First-principles data

Formula & Symmetry & System & Method & Result \\
\hline
CsRb3 & Fm-3m & (110) surface, 4.0 Å film & PBEsol & calculated band gap 0.00 eV \\
TiMoNH(11-20) & R3m & thickness t = 4.4 Å & PBE & density of states within about 0.2 eV of the Fermi energy 0.594 states/eV per atom \\
Sn2CGe & R3m & (11-20) surface, 7.8 Å film & PET-OMat-S (machine-learned potential) & surface formation energy 0.48 J m-2 \\
intermetallic CoCu$_{2}$Al$_{3}$ & P4/mmm & neutral Cu vacancy, pure-element reservoirs, 24-atom supercell & PBEsol & formation enthalpy 0.33 eV \\